molybdenum phosphide (MoP2) [C2/m] by MACE-MPA-0 (machine-learned potential) -> volume 14.8 Å³ per atom
ordered Zr0.5Ti0.5Si, (100) thin film, thickness ≈ 10 Å, indices referred to the ordered cell, Ta substituted for the outermost Zr by PBEsol -> mean distance to the nearest neighbour 2.549 Å, height between the outermost atoms 8.596 Å, distance from a replaced site to the nearest atom of the rest of the film 2.530 Å
platinum oxide (PtO2) [P6_3mc], freestanding sheet, layer count 2 by PBE0@PBE -> ionization energy 8.57 eV
tetragonal HfO2, (100) slab, 7.0 Å slab by MS2 -> electron affinity 1.81 eV; vs measured: HfO2 (phase not stated): electron affinity 2.7 eV
rhodium germanide (RhGe), (001) thin film, about 10 Å thick, with antimony in place of the outermost germanium by PBEsol+SOC -> computed band gap 0.00 eV
TiSi3C4 [P3m1], (11-20) surface, 6.3 Å film by r²SCAN -> mean distance to the nearest neighbour 1.830 Å, distance between the film's outermost nuclei 5.004 Å, shortest distance between two atoms 1.761 Å
calcium magnesium fluoride (Ca3MgF8) [Pm-3m] by WC (remark: doubtful: it includes the strain energy of another functional's geometry) -> energy of mixing from CaF2 and MgF2 in the Fm-3m structure 26.83 meV/atom
NaCl-type LiH, (110) slab, 5.7 Å slab by MACE-MPA-0 (machine-learned potential) -> surface energy 0.90 J/m²
fcc Ag, substitutional gold atom (AuAg), on 1 of 27 sublattice sites by rev-vdW-DF2 (remark: doubtful: it includes the strain energy of another functional's geometry) -> substitution energy -0.20 eV
K2Sn2O3 [I213] by PBEsol -> computed widest gap near the Fermi level 1.067 eV, computed gap between filled and empty levels 1.067 eV
CdI2-type SnSe2 by r²SCAN -> electron effective mass 0.27 electron masses; vs measured: electron mass 0.4 m_e (trigonal)
hafnium tantalum carbide (HfTaC2) [P-4m2] by PET-MAD-S 1.6 (machine-learned potential) -> volume 14.8 Å³ per atom